Computed values

* BaFeBP2O9 (P-1): r2SCAN+U shifted to the HSE06 gap refractive index at 589 nm (at 13° from c) 1.71, refractive index at 589 nm (at 25° from a) 1.73, refractive index at 589 nm (at 15° from b) 1.83
* CuVO4 (Imma): r2SCAN+rVV10 shifted to the HSE06 gap refractive index at 589 nm (along a) 3.43, refractive index at 589 nm (along b) 3.36, refractive index at 589 nm (along c) 2.17
* Rb2CuCl2F2 (Immm): r2SCAN shifted to the HSE06 gap refractive index at 589 nm (along a) 1.70, refractive index at 589 nm (along b) 1.55, refractive index at 589 nm (along c) 1.68
* Li3TeSe3Cl (R3m): r2SCAN+rVV10 shifted to the HSE06 gap refractive index at 589 nm (across c) 2.48, refractive index at 589 nm (along c) 2.07
* Hg3AsSe4I (P63mc): r2SCAN+rVV10 shifted to the HSE06 gap refractive index at 589 nm (across c) 3.73, refractive index at 589 nm (along c) 2.96
* C12H9NO4 (P-1): r2SCAN+rVV10 shifted to the HSE06 gap refractive index at 589 nm (at 23° from b) 1.56, refractive index at 589 nm (at 42° from a) 1.94, refractive index at 589 nm (at 27° from c) 2.00
* MgCoO2 (P21/m): r2SCAN+U shifted to the HSE06 gap refractive index at 589 nm (at 43° from a) 1.93, refractive index at 589 nm (at 23° from c) 1.95, refractive index at 589 nm (along b) 1.96
* LiTl3Cr2Cl9 (P-3m1): r2SCAN+U shifted to the HSE06 gap refractive index at 589 nm (across c) 1.87, refractive index at 589 nm (along c) 1.70